First-principles data

PBEsol ΔSCF on r2SCAN+rVV10 geometries gives a surface Zr atom (bonded to 6 O; 1.3 Å below the adsorbate-free surface's top heavy atom) beside the adsorbed product of the step O-H* + (O)2Zr(NMe2)2* → (O)3Zr(NMe2)* + HNMe2 (earlier: Zr(NMe2)4 binds at O-H and loses NMe2 as HNMe2, then the grafted group loses NMe2 as HNMe2 to another O-H) on surface-hydroxylated m-ZrO₂(1̄11) (4.5 OH_br/nm²) (surface concentration Γ = 0.75 nm⁻²) (remark: its lab check passed, but had no case like this; the product may have lower forms; less sure, as electrons probably drifted into a level that the hole pulls down; less sure for a transition metal in a compound) a core-level Zr 3d5/2 binding-energy shift (relative to the substrate's own line) of 0.28 eV.